Computed values

formula, symmetry, case, theory, ionisation energy [eV]
RuSbAs, P2₁/c, "(010) facet, 16.1 Å thick film", GGA-PBEsol, 4.86
TlKCl₂, R3m, "(112̄0) facet, 10.8 Å thick film", mBEEF, 6.10